Ni3CuAl2 [No. 65] | r2SCAN+rVV10 | density of states within about 0.4 eV of the Fermi level 0.456 states/eV per atom
Ti6GaC [R-3], N substituting for C, 1 in 4 | r2SCAN+SOC | density of states within about 0.4 eV of the Fermi level 0.906 states/eV per atom
hexagonal zirconium monoxide, P dopant on an O site (PO), site fraction 1/18 | BEEF-vdW | density of states within about 0.4 eV of the Fermi level 0.111 states/eV per atom
CoNi3Al4 [No. 123], Fe dopant on a Co site (FeCo), site fraction 1/8 | DFT (PBEsol) | density of states within about 0.4 eV of the Fermi level 0.515 states/eV per atom | spin polarisation near the Fermi level -0.18 % | net spin moment of the cell 3.179 μB | largest spin moment on one atom 0.495 μB